Simulation summary

With PBEsol + a Boltzmann size-effect model, we obtain for LiIr [P-6m2, No. 187] (no grain boundaries, completely diffuse surface scattering, orientation average) (remark: not checked against measurements; its bulk resistivity comes from a calculation that missed its lab check) a resistivity at 295 K for a film thickness of 5 nm of 820 uOhm cm, a resistivity at 295 K for a film thickness of 10 nm of 590 uOhm cm, a resistivity at 295 K for a film thickness of 20 nm of 468 uOhm cm and a resistivity at 295 K for a film thickness of 50 nm of 397 uOhm cm.

With r²SCAN, we obtain for an In atom (bonded to 5 O; to 6 O without the defect; 2.36 Å from the defect) at an O vacancy (charge +2; the missing O was bonded to 3 In and 1 Zn; nearest metals In at 2.4 Å, Zn at 2.5 Å, In at 2.6 Å, In at 2.6 Å and In at 3.4 Å) in amorphous In-Ga-Zn oxide (In:Ga:Zn = 2:1:1) (remark: not checked against measurements; a learned potential made the glass; without the cell's charged background, about 0.2 eV higher per unit of positive charge; with the core hole its sign may differ) an initial-state In 1s core-level binding energy shift relative to the In average in the defect-free film of 0.06 eV and an initial-state In 1s core-level binding energy shift relative to the same atom in the defect-free structure of 0.41 eV.

With RPBE, we obtain for a single Mo adatom on W(110) with Pd in a quarter of its top layer (remark: not checked against measurements; the added element's arrangement is assumed) an adatom migration barrier for hopping in the most favourable direction of 1.344 eV and an adatom–surface atom exchange barrier, E_ex of 0.891 eV.

With r²SCAN-D4//ωB97X-D3(BJ), we obtain for the SiCl2(NiPr2)⁻ + Cl dissociation channel of electron attachment to an isolated SiCl3(NiPr2) molecule (remark: not checked against measurements) a thermodynamic threshold energy at 0 K of 2.51 eV.

With r²SCAN+rVV10, we obtain for the reaction O-H* + SiPh(OMe)3 → O-SiPh(OMe)2* + MeOH (SiPh(OMe)3 = trimethoxy(phenyl)silane) on methyl-terminated amorphous SiO2 with residual OH (2.8 Si-CH3 and 1.4 OH per nm²), a model of SiOCH (1.45 nm² of surface per supercell) (remark: one patch of a glass that a learned potential made; the slab may have a lower form) a H–O separation at the saddle point for the bond that forms of 1.09 Å, a Si–O separation at the saddle point for the bond that forms of 2.12 Å, a d_TS(O–H) of the bond cleaved in the reaction of 1.35 Å, a d_TS(Si–O) of the bond cleaved in the reaction of 1.78 Å, a lower bound for the imaginary normal-mode frequency of the first-order saddle point of 489 1/cm and a zero-point energy correction to the transition-state energy relative to the separated reactants of 0.01 eV.

With LDA on r²SCAN+rVV10 geometries, we obtain for the Al(111)/w-ZnO(0001)/Al(111) capacitor in short circuit (8 cation planes thick, fcc Al strained to fit the film, single domain) (remark: the same calculation in HSE06 missed its lab check; an electrode reconstructed; an interface reacted; sensitive to the k-mesh; carriers spilled into the film in r2SCAN+rVV10, so barriers and fields reflect a pinned band edge, not the interface) an electron injection barrier at the electrode from which the polarization points away of -0.72 eV, a Φ_n (P pointing toward the interface) of -0.70 eV, a Φ_p (P pointing away from the interface) of 1.47 eV and a hole injection barrier at the electrode to which the polarization points of 1.45 eV.

With r²SCAN+rVV10, we obtain for the reaction Si-H* + SiH3Me → Si-SiH2Me* + H2 (SiH3Me = methylsilane) on Si(100)-(2×1) with H-Si-Si-H surface dimers (one H per dimer atom) (1.18 nm² of surface per supercell) (remark: not checked against measurements) an E(adsorbed products) − E(separated reactants) of -0.24 eV, a ΔE_r for non-interacting reactants going to non-interacting products of -0.20 eV and a desorption energy of the gaseous by-product of 0.04 eV.

Calculations on the asymmetric (7 -1 2)/(5 -3 -2) GB (θ = 51°) in TiSi with the FeB structure with PBEsol + Landauer transport (remark: the same calculation in r2SCAN missed its lab check on pure metals' clean boundaries; a lower structure may exist) yield an area-normalized resistance of 5.74 fΩ m², a mean electron reflection probability for incidence from the (7 -1 2) grain of 58.6 %, a mean electron reflection probability for incidence from the (5 -3 -2) grain of 59.0 % and a Landauer conductance per unit area of 0.1025 ×10¹⁵ S/m².